monoclinic indium tantalate, -0.5% uniaxial strain parallel to [010]; HSE06; calculated band gap 5.3 eV